Simulation summary

Task: estimate the DFT-PBEsol result for Al5As4Sb (I-4m2, #119) (remark: doubtful).
Answer: mean high-frequency relative permittivity 10.20 and direction-averaged n(0) 3.194

Task: estimate the DFT-HSE06 result for Sr5S4Se (C2/m, #12).
Answer: calculated bandgap 3.23 eV